trigonal GdYMn2Cl2 (No. 156) | r2SCAN+rVV10 | spontaneous magnetization 0.58 T | P(E$_F$) -2 %
Rh$_4$Mn$_3$Sc (#229) | DFT (r2SCAN) | spontaneous magnetization 1.30 T | P(E$_F$) 49 %
Ce$_2$LiO$_2$S$_2$ (#12) | DFT (r2SCAN) | spontaneous magnetization 0.097 T | P(E$_F$) 100 %
AgPt$_{12}$Rh$_5$ (#12) | DFT (r2SCAN) | spontaneous magnetization 0.41 T | P(E$_F$) 4 %
Mn$_2$Eu$_5$O$_{12}$ (#12) | DFT (r2SCAN) | spontaneous magnetization 1.63 T | P(E$_F$) 100 %
La4RuSb (P21/m) | DFT (r2SCAN) | spontaneous magnetization 0.030 T | P(E$_F$) 3 %
La$_5$Ge$_2$Sb (#140) | DFT (r2SCAN) | spontaneous magnetization 0.17 T | P(E$_F$) 48 %
Pt$_{12}$Mn$_3$Hf (#123) | DFT (r2SCAN) | spontaneous magnetization 0.66 T | P(E$_F$) 17 %
RbMg(CO3)2 (C2/c) | DFT (r2SCAN) | spontaneous magnetization 0.087 T | P(E$_F$) -100 %
Pt$_3$Ni (#139) | DFT (r2SCAN) | spontaneous magnetization 0.42 T | P(E$_F$) -46 %
Mn$_4$RbS$_8$ (#166) | DFT (r2SCAN) | spontaneous magnetization 0.18 T | P(E$_F$) -44 %
Co$_3$Ti$_5$ (#123) | DFT (r2SCAN) | spontaneous magnetization 0.20 T | P(E$_F$) 18 %